Calculated properties

With LAK on r2SCAN geometries, we obtain for an O atom (bonded to 4 In; 3.93 Å from the defect) at an O vacancy (charge +2; the missing O was bonded to 1 In and 2 Ga; nearest metals Ga at 2.0 Å, In at 2.1 Å, Ga at 2.3 Å, Zn at 2.7 Å and In at 3.4 Å) in amorphous indium gallium zinc oxide with an atomic ratio of In:Ga:Zn = 3:1:1 (remark: such values missed their lab check; a learned potential made the glass) a quadrupole coupling C_Q of ¹⁷O of -1.80 MHz.

Calculations on oxygen at the coincidence-lattice interface of copper (111) with the aluminum-terminated (0001) face of α-phase Al2O3 (most stable interstitial site, solute density one per 0.72 nm², cells matched 13:4 at the surfaces, in-plane twist 13.9°, Al2O3 strains -4.2% and -4.2%) with DFT (r2SCAN) (remark: not checked against measurements; an idealized interface, with no sites tried inside the Al2O3; the cell's two interfaces act on each other across the thin layer) yield a segregation energy from an interstitial site in bulk Cu (negative if bound) of -2.83 eV.

With PW6B95-D3(BJ)//ωB97X-D3(BJ), we obtain for the gas-phase silylation WBr5 + Si2H6 → W(SiH3)Br4 + SiH3Br (remark: not checked against measurements; strong spin-orbit coupling is left out) a reaction enthalpy at 298 K of -14.9 kJ/mol.

Calculations on gaseous TiF4(SMe2) (name: (dimethyl sulfide)tetrafluorotitanium) with ωB97M-V//ωB97X-D3(BJ) yield a change in the cation's energy on relaxing from the neutral's geometry (the cation is in loosely held pieces) of -1.14 eV and a change in the anion's energy on relaxing from the neutral's geometry of -0.88 eV.

Calculations on the reaction SiH2N(CH3)2* → N(CH3)2* + SiH2* on Si-terminated MnP-type RhSi(011) (axes b < a < c) with rev-vdW-DF2 (remark: this method missed its lab check; the top lies below the separated reactants or products) yield an activation barrier from the adsorbed reactant of 0.58 eV.

Calculations on an O atom (bonded to 2 In and 1 Ga; 3.09 Å from the defect) at an O vacancy holding one H (charge +1; as H on metal; the missing O was bonded to 2 In and 1 Ga; nearest metals Ga at 1.8 Å, In at 2.2 Å, In at 3.0 Å, Ga at 3.7 Å and Ga at 3.7 Å) in am-InGaZnO4 with DFT (r2SCAN) (remark: such values missed their lab check; a learned potential made the glass) yield a quadrupole coupling C_Q of ¹⁷O of 4.24 MHz and a field-gradient asymmetry η of 0.08.

With PBEsol ΔSCF on r2SCAN+rVV10 geometries, we obtain for an O atom (bonded to C) of intact adsorbed CO2 on bare (100)-oriented silicon surface with asymmetric dimers in a primitive (2×2) pattern (adsorbate coverage of 0.85 per nm²) (remark: not checked against measurements; less sure, as electrons probably drifted into a level that the hole pulls down) a core-level O 1s binding-energy shift (relative to O bonded to C in gaseous CO2) of -5.25 eV.

With binary-encounter-Bethe (BEB) theory on Hartree-Fock orbitals with an ωB97M-V threshold, we obtain for gaseous TaEtCl (name: chloro(ethyl)tantalum) (remark: not checked against measurements; Hartree-Fock's electronic state may differ from DFT's; a ground state's spin is unsure) a peak total electron-impact ionization cross section of 13.9 Å² and an electron energy at the peak of the ionization cross section of 67 eV.

Calculations on [Ga(NO3)2(H2O)4]+ in water (octahedral, singlet, ligand bound by 2 O; ligand, in any protonation state: nitrate) with B3LYP-D4/C-PCM with no outer waters yield a highest harmonic wavenumber of 3785 cm-1.

Calculations on Br replacing O (Br_O) in corundum (Al2O3) (+1 charge state, excluding phonon scattering by free carriers, isotropic average) with r2SCAN + T-matrix and Boltzmann transport (remark: this method missed its lab check on dopants that give free carriers; the defect's scattering is probably a little low) yield a threshold defect concentration (lowering the lattice thermal conductivity at 300 K by 10%) of 2.4e+19 cm⁻³ and a threshold defect concentration (lowering the lattice thermal conductivity at 300 K by 50%) of 3.9e+20 cm⁻³.

With ωB97M-V//PBE0-D3(BJ), we obtain for the gas-phase reaction MoFCl5 → MoCl5 + F a bond dissociation enthalpy at 298 K of 244.1 kJ/mol, a Gibbs energy of reaction at 298 K and 1 bar of 201 kJ/mol, a Gibbs energy of reaction at 500 K and 1 bar of 172 kJ/mol and a Gibbs energy of reaction at 700 K and 1 bar of 142 kJ/mol.

Calculations on atomic F adsorbed on TiN(111), with a full layer of F in the places of the next N (1.08 adsorbates per nm²) with rev-vdW-DF2 (remark: an idealized termination; a bond of the surface opens) yield a shortest bond from adsorbate F to surface Ti of 2.01 Å.

With r2SCAN+rVV10, we obtain for α-cristobalite SiO2(101) with a single-silanol density of 4.9 nm⁻², after 3.7 nm⁻² of OH were swapped for Cl (simulation cell with a 1.63 nm² cross-section parallel to the surface) (remark: from a provisional projection) a mean Cl-Si ICOHP (added Cl bonded to 1 Si) of -8.18 eV and a mean Cl-Si bond order ICOBI (added Cl bonded to 1 Si) of 0.90.

With hybrid DFT (HSE06), we obtain for B at an interstitial site (B_i) in α-BeO a distance from the B atom to its nearest neighbour, O (charge +1) of 1.22 Å, a distance from the B atom to its nearest neighbour, O (charge 0) of 1.28 Å, a distance from the B atom to its nearest neighbour, O (charge -1) of 1.37 Å and a distance from the B atom to its nearest neighbour, O (charge -3) of 1.48 Å.

Calculations on the reaction Hf-O + NH3 → Hf-NH2 + H-O of one molecule with one Hf-O bond in HfSiO4 in non-crystalline form (one representative bond of length 2.07 Å between the attacked Hf (bound to 6 O) and the departing O (bound to 1 Si and 2 Hf, at 100° and 141° to the bond)) with r2SCAN+rVV10 (remark: not checked against measurements; a learned potential made the glass; the search is unsure in glasses with a metal) yield an energy of the molecule beside the bond before it reacts (relative to the free gas and the empty glass) of -0.42 eV.

Calculations on the aqueous oxidation of the Si-Si bond of SiH(OSiH3)2-SiH3 (a cluster model of silicon's native oxide) by H2O2 (explicit solvation by 3 extra waters, 1 molar etchant, oxidation in more than one elementary step) with PBE0-D3(BJ)/SMD//B3LYP-D4 (remark: this method missed its lab check; in ωB97M-V/SMD it lies below a neighboring minimum, so is no barrier from that side) yield a Gibbs energy of the first transition state relative to the separated reactants (Si-O forms and H transfer, 25 °C) of 62.6 kJ/mol.

Calculations on the gas-phase dissociative electron attachment e⁻ + Cu(acac)(CNMe) → Cu(CNMe)⁻ (as loosely held pieces) + acac (CNMe: methyl isocyanide, acac: acetylacetonato) with B2GP-PLYP-D3(BJ)//ωB97X-D3(BJ) (remark: not checked against measurements) yield a thermochemical threshold energy at 0 K of 3.92 eV.

With RPBE ΔSCF on r2SCAN+rVV10 geometries, we obtain for a C atom (bonded to 2 H, C and Zn) of intact adsorbed ZnEt2 on pristine Mo(110) (adsorbate coverage of 0.89 per nm²) (remark: not checked against measurements; at best metastable, as a reacted form is lower) a core-level C 1s binding-energy shift (relative to C bonded to 2 H, C and Zn in gaseous ZnEt2, after adding the adsorbate-free surface's work function) of -1.77 eV.

With LDA on r2SCAN+rVV10 geometries, we obtain for a free-standing HfO2 slab (parent phase: polar orthorhombic Pca21, orientation: (011), cation layers: 8) (polar c axis, OH⁻ groups added to the positive face and H⁺ ions to the negative face, 2 of each per 37 Å² surface cell) (remark: not checked against measurements) an energy of the crystal that it was cut from relative to the bulk monoclinic (P21/c) phase of 48.6 meV per cation.

Calculations on Pd5AgP (P4/mmm) with PBEsol + Boltzmann transport (remark: the same calculation in r2SCAN missed its lab check) yield a phonon-limited resistivity at 373 K (along a) of 10.9 μΩ cm, a phonon-limited resistivity at 373 K (along c) of 14.3 μΩ cm and a phonon-limited resistivity at 373 K (averaged over directions) of 11.8 μΩ cm.

With rev-vdW-DF2//r2SCAN+rVV10, we obtain for the reaction [C2F3O2]* + HfCp(NMe2)3 → NMe2* + [C2F3O2]Hf(C5H5)(NMe2)2 (HfCp(NMe2)3 = (cyclopentadienyl)tris(dimethylamido)hafnium) at a full inhibitor layer of CF3COOH (bound by CF3COOH + NH2* → C2O2F3* + NH3; 3.4 per nm²) on amorphous Si3N4, surface groups: 4.3 NH2/nm² + 4.3 NH/nm² (cell footprint 1.16 nm²) (remark: not checked against measurements; a higher saddle may lie on the way; its edge-sharing tetrahedra may be unusually reactive; one patch of a glass that a learned potential made; the slab has a lower form) a transition-state energy (relative to the separated reactants) of 2.46 eV and an activation barrier (from the adsorbed state) of 3.04 eV.

With rev-vdW-DF2, we obtain for SiH3CH3 adsorbed on Si-terminated ZrSi2(021) (axes c < a < b) a zero-point energy change on adsorption of 0.02 eV, a net Bader charge on the adsorbate of -0.04 e, a work function change on adsorption (one adsorbate per 0.92 nm²) of -0.55 eV and a highest harmonic wavenumber of the adsorbate of 3027 cm-1.

Calculations on the reaction Ir(acac)(CO)2* → Ir(CO)2* + acac* on Ir(111) precovered with 1.2 acac per nm² (1.61 nm² cell, acac: acetylacetonate) with harmonic transition-state theory on rev-vdW-DF2 (remark: this method missed its lab check on clean surfaces' barriers; the saddle has no imaginary mode on a rigid slab; DFT didn't follow the whole path; may be too fast, as any rise to the separated fragments isn't counted) yield a log10 of the forward rate constant in s⁻¹ (200 °C) of 1.6, a log10 of the forward rate constant in s⁻¹ (300 °C) of 3.4, a log10 of the forward rate constant in s⁻¹ (400 °C) of 4.7 and a log10 of the reaction probability per collision from the gas (300 °C, if the layer doesn't block it) of 0.0.

With HISS, we obtain for Mn replacing Ga (Mn_Ga) in GaAs (spin-polarized, total moment 4 μB at charge state 0 and 5 μB at charge state -1) (remark: depends on the cell's size; such values missed their lab check) an emission width at 0 K (electron capture at charge 0) of 0.09 eV.